Calculated properties

At the r2SCAN+SOC level, Si substituting for As (site 1 of 4) in Hf3Ni4As4 in P1 (1 in 12) (remark: doubtful: it includes the strain energy of another functional's geometry) shows a ΔE_sub of 0.43 eV.

At the GGA-PBEsol level, Bi-site Pb (Pb_{Bi}) in Zr2BiAs in P6_3/mmc (on 1 of 8 sublattice sites) shows a ΔE_sub of 0.73 eV.

At the HSE level, Mn-site Re (Re_{Mn}) in MnPdCu4 in F-43m (on 1 of 4 sublattice sites) (remark: doubtful: it includes the strain energy of another functional's geometry) shows a ΔE_sub of 2.72 eV.

At the vdW-DF-C09 level, Nb substituting for Sc in wolframite-type ScTaO4 in P2/c (1 in 4) (remark: doubtful: it includes the strain energy of another functional's geometry) shows a ΔE_sub of 4.76 eV.

According to GGA-PBEsol, Er-site Hf (Hf_{Er}) in ErMn2Si2 in I4/mmm (on 1 of 5 sublattice sites) has a ΔE_sub of -0.07 eV.

At the r2SCAN+rVV10 level, Ga-site Cd (Cd_{Ga}) in ordered Sc0.5Ga0.25Al0.25N in Pm (on 1 of 4 sublattice sites) (remark: doubtful: it includes the strain energy of another functional's geometry) shows a ΔE_sub of 3.48 eV.

At the DFT-LDA level, Ge substituting for Co in a sheet of CoAlCl6 (1 in 4) (remark: doubtful: it includes the strain energy of another functional's geometry) shows a ΔE_sub of 2.66 eV.

According to vdW-DF-cx, Sb-site Mn (Mn_{Sb}) in permingeatite (Cu3SbSe4) (on 1 of 4 sublattice sites) (remark: doubtful: it includes the strain energy of another functional's geometry) has a ΔE_sub of -0.22 eV.